Q: What does DFT (r2SCAN) give for ordered PbS0.6Se0.2Te0.2 (R3m) (remark: doubtful)?
A: The effective mass of electrons is 0.16 m_0.

Q: What does PBE+D3(BJ) give for a sheet of SnGeSSe3 (Cm) (1 layer)?
A: The effective mass of electrons is 0.37 m_0.

Q: What does DFT (PBEsol) give for Al5InP3As3 (Cm) (remark: doubtful)?
A: The effective mass of electrons is 0.32 m_0.

Q: What does PBE+D3(BJ) give for an isolated sheet of Sn3S2Se4 (Cm) (thickness 1 layer) (remark: doubtful)?
A: The effective mass of electrons is 0.34 m_0.

Q: What does DFT (PBEsol) give for ordered Cs0.5Na0.25Li0.25HO (Cm)?
A: The effective mass of electrons is 0.50 m_0.

Q: What does revTPSS give for an isolated sheet of ZrSn3Se8 (P-3m1) (2-layer slab)?
A: The effective mass of electrons is 0.31 m_0.

Task: estimate the DFT (LDA) result for ordered Sc0.6Al0.2In0.2N (Imm2) (remark: doubtful).
Answer: effective mass of electrons 0.39 m_0

Task: estimate the DFT (LDA) result for NaLiTaNbO6 (R3).
Answer: effective mass of electrons 1.01 m_0

Q: What does DFT (LDA) give for ZrGe2Si3N8 (Pm)?
A: The effective mass of electrons is 0.55 m_0.

Task: estimate the DFT (PBE) result for CdAl2HfO6 (P-3m1).
Answer: effective mass of electrons 0.33 m_0

Task: estimate the DFT (PBEsol) result for TaAsO5 (C2/c).
Answer: effective mass of electrons 0.80 m_0

Q: What does optB88-vdW give for ordered In0.75Ga0.25Te0.25Se0.75 (Cm) (remark: doubtful: the gap is so narrow that the bands may be inverted)?
A: The effective mass of electrons is 0.06 m_0.

Task: estimate the DFT (r2SCAN) result for LaScAlGaO6 (R3) (remark: doubtful).
Answer: effective mass of electrons 3.49 m_0

Task: estimate the DFT (LDA) result for InBr (Cmcm).
Answer: effective mass of electrons 0.17 m_0

Task: estimate the DFT (LDA) result for Sc3Al2N5 (C2/m) (remark: doubtful).
Answer: effective mass of electrons 0.31 m_0

Q: What does DFT (PBEsol) give for Si2GeO6 (C2)?
A: The effective mass of electrons is 0.52 m_0.

Task: estimate the rSCAN result for NaAg3Ge2S6 (P1).
Answer: effective mass of electrons 0.24 m_0

Q: What does r²SCAN+D3(BJ) give for ordered HfS0.5Se1.5 (Pm)?
A: The effective mass of electrons is 0.50 m_0.

Q: What does PBE+D3(BJ) give for an isolated sheet of ordered As2S1.5Se1.5 (Cm) (2-layer slab)?
A: The effective mass of electrons is 0.15 m_0.

Q: What does DFT (PBEsol) give for an isolated sheet of Sn3TeSe5 (remark: doubtful)?
A: The effective mass of electrons is 0.30 m_0.

Q: What does PBE+D3(BJ) give for a sheet of LuOBiS2 (P4/nmm) (1 layer)?
A: The effective mass of electrons is 0.14 m_0.

Q: What does DFT (PBE) give for ordered In0.5Ga0.5N (Cm)?
A: The effective mass of electrons is 0.07 m_0.

Q: What does DFT (PBEsol) give for SnGeSi2O8 (Imm2)?
A: The effective mass of electrons is 0.31 m_0.

Q: What does PBE+D3(BJ) give for an isolated sheet of BiSbSeTe2 (R3m) (2-layer slab)?
A: The effective mass of electrons is 0.09 m_0.

Task: estimate the DFT (LDA) result for V2WO8 (P2).
Answer: effective mass of electrons 0.64 m_0

Q: What does DFT (PBEsol) give for NbVO5 (P2/m) (remark: doubtful: it relaxed to a cell whose proportions differ from the given one's by over 8%)?
A: The effective mass of electrons is 1.28 m_0.

Task: estimate the AM05 result for In2GaAsP2 (Cc).
Answer: effective mass of electrons 0.05 m_0

Q: What does DFT (PBEsol) give for Li2Ga2SO3 (Pc)?
A: The effective mass of electrons is 0.36 m_0.

Q: What does DFT (PBEsol) give for ordered Cd0.25Mg0.5Zn0.25S0.5Se0.5 (Cmm2)?
A: The effective mass of electrons is 0.17 m_0.

Q: What does DFT (r2SCAN) give for ordered Mg0.3Cd0.5Zn0.2S0.6Se0.4 (P1)?
A: The effective mass of electrons is 0.18 m_0.

Q: What does TPSS give for HfSi2GeO8 (P-1)?
A: The effective mass of electrons is 0.41 m_0.

Task: estimate the DFT (PBE) result for ordered Al4Sb0.5As2.5Bi (I-42m).
Answer: effective mass of electrons 0.06 m_0